HSE06 predicts that monoclinic Th2AsON [P2/m] has a computed band gap of 1.2 eV.